DFT results

r2SCAN with half a core hole run on Ga₂O₃ (amorphous), O atom (of those within 4 Å) whose 1s level changes most at an O vacancy (charge 0) (remark: such values missed their lab check; a learned potential made the glass; some sites include a lasting rearrangement of the glass) finished: ⟨E_onset⟩ of the O K edge (mean of 33 sites, σ_abs = 0.25 Mb, broadening 1 eV, aligned to exp. ZnO peak) = 532.59 eV, onset energy E_onset of the O K absorption edge at 0.25 Mb (smallest of 33 site values, 1 eV broadening, calibrated against the measured ZnO peak) = 531.80 eV, highest site-resolved O K-edge NEXAFS onset (33 sites, threshold of 0.25 Mb, spectra broadened by 1 eV and calibrated to the experimental peak of ZnO) = 533.69 eV, standard deviation (1σ) of the O K-edge absorption onset over 33 sites = 0.47 eV, O K-edge XAS onset energy averaged over the 28 sites coordinated by 3 Ga (at a cross section of 0.25 Mb, broadened by 1 eV, aligned to the experimental ZnO peak) = 532.66 eV
LAK with a full core hole on r2SCAN geometries run on amorphous In-Ga-Zn-O (In:Ga:Zn = 3:2:1), O atom (neighbours In at 2.09 Å (which has 5 O), In at 2.17 Å (6 O), In at 2.28 Å (6 O), In at 2.42 Å (6 O)), defect-free, quenched sample 1, 1 eV broadening, energy scale calibrated to ZnO's measured peak (remark: such values missed their lab check; a learned potential made the glass) finished: O K-edge absorption onset at a cross section of 0.25 Mb = 531.12 eV, centroid energy of the O K-edge absorption spectrum between 528 and 548 eV = 538.26 eV, O K-edge XANES peak energy (peak 1 of 3) = 532.7 eV, energy of the 2nd of 3 maxima in the oxygen K-edge X-ray absorption spectrum = 539.8 eV, O K-edge absorption peak energy (3rd of 3 peaks) = 547.3 eV
LAK with a full core hole on r2SCAN geometries run on InGaZnO₄ (amorphous, low density, 5.53 g/cm³), O atom (neighbours Ga at 1.82 Å (which has 4 O), In at 2.04 Å (5 O), In at 2.26 Å (4 O); 3.21 Å from the defect) at an O vacancy (charge 0; the missing O was bonded to 2 In and 1 Ga; nearest metals In at 1.9 Å, In at 2.0 Å, Ga at 2.9 Å, Zn at 3.9 Å and Zn at 4.0 Å), 1 eV broadening, energy scale calibrated to ZnO's measured peak (remark: such values missed their lab check; a learned potential made the glass) finished: O K-edge absorption onset at a cross section of 0.25 Mb = 531.31 eV, centroid energy of the O K-edge absorption spectrum between 528 and 548 eV = 538.49 eV, E_peak of the O K-edge absorption (single peak) = 534.5 eV
LAK with a full core hole on r2SCAN geometries run on amorphous In-Ga-Zn-O (In:Ga:Zn = 2:3:1), O atom (neighbours Ga at 1.85 Å (which has 4 O), Ga at 1.91 Å (4 O), In at 2.29 Å (5 O); 1.82 Å from the defect) at an O vacancy (charge +2; the missing O was bonded to 1 In, 2 Ga and 1 Zn; nearest metals Ga at 1.9 Å, Ga at 2.2 Å, Zn at 2.3 Å, In at 2.7 Å and Ga at 3.0 Å), 1 eV broadening, energy scale calibrated to ZnO's measured peak (remark: such values missed their lab check; a learned potential made the glass) finished: O K-edge absorption onset at a cross section of 0.25 Mb = 532.09 eV, centroid energy of the O K-edge absorption spectrum between 528 and 548 eV = 538.52 eV, O K-edge XANES peak energy (peak 1 of 4) = 533.4 eV, energy of the 2nd of 4 maxima in the oxygen K-edge X-ray absorption spectrum = 537.0 eV, O K-edge absorption peak energy (3rd of 4 peaks) = 540.1 eV, position of the 4th of 4 absorption peaks at the O K edge = 544.3 eV
LAK with a full core hole on r2SCAN geometries run on a-In-Ga-O (cation ratio In:Ga = 1:5), O atom (neighbours Ga at 1.83 Å (which has 5 O), Ga at 1.89 Å (4 O), Ga at 1.99 Å (6 O)), defect-free, quenched sample 2, 1 eV broadening, energy scale calibrated to ZnO's measured peak (remark: such values missed their lab check; a learned potential made the glass) finished: O K-edge absorption onset at a cross section of 0.25 Mb = 532.68 eV, centroid energy of the O K-edge absorption spectrum between 528 and 548 eV = 539.08 eV, O K-edge XANES peak energy (peak 1 of 3) = 534.5 eV, energy of the 2nd of 3 maxima in the oxygen K-edge X-ray absorption spectrum = 539.4 eV, O K-edge absorption peak energy (3rd of 3 peaks) = 544.0 eV
r2SCAN with half a core hole run on amorphous In-Ga-Zn oxide (In:Ga:Zn = 1:1:2), O atom (of a hydroxyl; neighbours Ga at 2.07 Å (which has 5 O), In at 2.12 Å (4 O); H at 0.979 Å; 0.98 Å from the defect) at interstitial H (charge +1; as a hydroxyl; nearest metals Ga at 2.5 Å, In at 2.6 Å, In at 2.7 Å, Ga at 2.9 Å and Zn at 3.0 Å), 1 eV broadening, energy scale calibrated to ZnO's measured peak (remark: such values missed their lab check; a learned potential made the glass) finished: O K-edge absorption onset at a cross section of 0.25 Mb = 532.51 eV, centroid energy of the O K-edge absorption spectrum between 528 and 548 eV = 539.72 eV, O K-edge XANES peak energy (peak 1 of 2) = 537.9 eV, energy of the 2nd of 2 maxima in the oxygen K-edge X-ray absorption spectrum = 540.9 eV
r2SCAN with a full core hole run on amorphous In-Ga-Zn oxide (In:Ga:Zn = 1:3:2), O atom (neighbours Ga at 1.83 Å (which has 4 O), Ga at 1.86 Å (4 O), Zn at 1.99 Å (4 O)), defect-free, quenched sample 8, 1 eV broadening, energy scale calibrated to ZnO's measured peak (remark: such values missed their lab check; a learned potential made the glass) finished: O K-edge absorption onset at a cross section of 0.25 Mb = 532.61 eV, centroid energy of the O K-edge absorption spectrum between 528 and 548 eV = 538.88 eV, O K-edge XANES peak energy (peak 1 of 3) = 534.7 eV, energy of the 2nd of 3 maxima in the oxygen K-edge X-ray absorption spectrum = 537.3 eV, O K-edge absorption peak energy (3rd of 3 peaks) = 544.6 eV